Simulation summary

Compound, Space group, Case, Functional, Result
CaCr2Ge2, Fddd, -, DFT-PBE, a 6.057 Å; lattice parameter b 10.40 Å; c-axis length 12.55 Å
GeGaSbTe4, -, two-dimensional crystal, DFT-PBE, average nearest-neighbor distance 2.913 Å; thickness t measured between outermost atomic centres 10.48 Å; a 4.196 Å; mean distance d_avg of the 6 nearest atoms from the Ga site 2.930 Å